First-principles data

Pt2Ag3 (101) surface [I4/mmm], 8.3 Å thin film
functional: SevenNet-0 (machine-learned potential)
surface energy: 1.31 J/m²

ZnTe (110) surface [F-43m], 17.1 Å thin film
functional: Stillinger-Weber (force field)
surface energy: 0.72 J/m²
measured: surface energy = 0.56 J/m² ((110) face, fracture energy, fracture experiments)

NaCl-type NaH (001) surface, 9.6 Å thin film
functional: PET-OMAD-S (machine-learned potential)
surface energy: 0.22 J/m²

LaRhPdSi2 (100) surface [I-4m2], 6.2 Å thin film
functional: DFT-PBEsol
surface energy: 1.58 J/m²

MgIrZn2 (100) surface [I4/mmm], 7.6 Å thin film
functional: MS-PBEl
remark: doubtful: it includes the strain energy of another functional's geometry
surface energy: 1.53 J/m²

ZnWN2 (11-20) surface [P63/mmc], 4.3 Å thin film
functional: DFT-PBEsol
surface energy: 2.72 J/m²

ScHf4Rh5 (101) surface [P4/mmm], 9.5 Å thin film
functional: DFT-r2SCAN
surface energy: 2.25 J/m²

Ba5Sr2Au2 (11-20) surface [P-3m1], 8.9 Å thin film
functional: r2SCAN+D3(BJ)-ATM+SOC
remark: doubtful: it includes the strain energy of another functional's geometry
surface energy: 0.46 J/m²

BiAsS3 (001) surface [Pnma], 6.5 Å thin film
functional: DFT-r2SCAN
surface energy: 0.18 J/m²

TaNb10 (100) surface [C2/m], 16.2 Å thin film
functional: r2SCAN+SOC
remark: doubtful: it includes the strain energy of another functional's geometry
surface energy: 2.39 J/m²

Ta4Ir5Zn (101) surface [P4/mmm], 11.4 Å thin film
functional: optPBE-vdW
remark: doubtful: it includes the strain energy of another functional's geometry
surface energy: 2.80 J/m²

Sr3Ca4Zn (110) surface [P4/mmm], 11.0 Å thin film
functional: PET-MAD-S 1.6 (machine-learned potential)
surface energy: 0.45 J/m²

InGaPAs (010) surface [Pmm2], 6.1 Å thin film
functional: DFT-PBEsol
surface energy: 0.72 J/m²

rock-salt ScAs [Fm-3m], (001) surface, 8.1 Å film
functional: r2SCAN+SOC
remark: doubtful: it includes the strain energy of another functional's geometry
surface energy: 0.75 J/m²

ZrPdIn2 (001) surface [Cmcm], 13.9 Å thin film
functional: HISS
remark: doubtful: it includes the strain energy of another functional's geometry
surface energy: 1.60 J/m²

La2InGa (110) surface [P4/mmm], 8.0 Å thin film
functional: DFT-HSE06
remark: doubtful: it includes the strain energy of another functional's geometry
surface energy: 0.92 J/m²